First-principles data

With BEEF-vdW, we obtain for BaPbTaNbO6 [I4/mmm, tetragonal] (remark: doubtful: it includes the strain energy of another functional's geometry) a ΔH_mix relative to BaPbTa2O6 (P4/mmm) and BaPbNb2O6 (P4/mmm) of -7.769 meV atom⁻¹.